Computed values

Calculations on AlIr₄Li₅Sc₄Sn₅Zr (I-4, No. 82) with r2SCANh yield a volume of 17.0 Å³/atom. Calculations on CuLiSe₂Sn₂Te (R3m, No. 160) with HSE06 yield a volume of 24.4 Å³/atom. With r2SCAN+U, we obtain for CaF₅Ni (C2/c, No. 15) a volume of 13.6 Å³/atom. Calculations on Ag₄Pt₂Zn (I4/mmm, No. 139) with r2SCAN yield a volume of 16.0 Å³/atom. Calculations on H₉K₂NaNi₃ (R-3m, No. 166) with r2SCAN yield a volume of 10.3 Å³/atom. With r2SCAN, we obtain for CuAgP4 (P21/c) a volume of 17.4 Å³/atom. With r2SCAN, we obtain for NaPd₃Tl₅ (P6/mmm, No. 191) a volume of 24.3 Å³/atom. With r2SCAN+U, we obtain for Ni₂O₁₂S₃Tl₂ langbeinite a volume of 13.0 Å³/atom. With r2SCAN+U, we obtain for O₃Tl₂V (Pm, No. 6) a volume of 19.4 Å³/atom. With r2SCAN, we obtain for Ba₂Nb₅O₁₂V₃ (Cmmm, No. 65) a volume of 12.3 Å³/atom. With r2SCAN, we obtain for Ni₂O₅S (C2/m, No. 12) a volume of 12.0 Å³/atom. With HSE06+D3, we obtain for ScSiTe₃ (R-3, No. 148) a volume of 28.2 Å³/atom. Calculations on C₄TiVW₂ (P-3m1, No. 164) with r2SCAN yield a volume of 9.9 Å³/atom. Calculations on O₆SrTa₃ (Immm, No. 71) with r2SCAN yield a volume of 12.5 Å³/atom. With r2SCAN, we obtain for CrInTe₂ (P-3m1, No. 164) a volume of 28.1 Å³/atom. With r2SCAN+rVV10, we obtain for Au₃KSi₂SnTe₆ (P312, No. 149) a volume of 30.6 Å³/atom. Calculations on Cs₂GeTe₃ (C2/m, No. 12) with r2SCAN+rVV10 yield a volume of 44.2 Å³/atom. Calculations on AlInN₂ (Pna2₁, No. 33) with r2SCAN+rVV10 yield a volume of 12.7 Å³/atom. Calculations on AuS (Imma) with r2SCAN yield a volume of 29.1 Å³/atom. With r2SCANh, we obtain for CeN₂Ra (Cm, No. 8) a volume of 19.4 Å³/atom. Calculations on Be₇HgTe₁₀Zn₂ (C2, No. 5) with r2SCAN+rVV10 yield a volume of 24.7 Å³/atom. With r2SCAN, we obtain for AsGaGe₂Si₄ (C2/m, No. 12) a volume of 21.4 Å³/atom. Calculations on As₂Be₄Se₃Si (I-4m2, No. 119) with r2SCAN yield a volume of 17.9 Å³/atom. Calculations on GaKP₂Si₄Sn (P3m1, No. 156) with r2SCAN+rVV10 yield a volume of 22.8 Å³/atom.